Simulation summary

intermetallic FeRhAl2 (111) surface in P4/mmm, No. 123 by r²SCAN => workfunction 4.6 eV
KNi6O12 (potassium nickel oxide) in I4/m, No. 87, (100) face by r²SCAN => workfunction 6.0 eV
YFe2B2 (yttrium iron boride) in I4/mmm, No. 139, (105) face by r²SCAN => workfunction 3.1 eV
Mn2Co4SbAs in P4/mmm, (111) surface by r²SCAN => workfunction 4.2 eV
AsTe3 (100) surface in Ia-3d, No. 230 by r2SCAN+rVV10 => workfunction 4.9 eV
A15 triniobium aluminide (110) surface by r²SCAN => workfunction 4.0 eV
Pa2Se3 in Pnma, (101) surface by r²SCAN => workfunction 4.0 eV
FeNi4 in I4/m, (121) surface by r²SCAN => workfunction 5.0 eV; vs experiment: FeNi4 (Fm-3m): work function 5 eV
Hf2Si in I4/mcm, (101) surface by r²SCAN => workfunction 3.4 eV
NbWO4 (niobium tungsten oxide) in I41md, No. 109, (110) face by r²SCAN => workfunction 5.0 eV
SnHgGeAs2 (107) surface in Imma, No. 74 by r2SCAN+rVV10 => workfunction 4.9 eV
TiNb4Te8 (titanium niobium telluride) in P63/mmc, No. 194, (10-10) face by r²SCAN => workfunction 4.7 eV
Cr3ZnN in P-4m2, (111) surface by r²SCAN => workfunction 4.8 eV
intermetallic FeNi2Pt2 (100) surface in P4/m, No. 83 by r²SCAN => workfunction 4.6 eV
intermetallic PtGaAl (0001) surface in R-3m, No. 166 by r²SCAN => workfunction 4.5 eV
NiTh5N4 in Cmcm, (131) surface, no spin by r²SCAN => workfunction 2.6 eV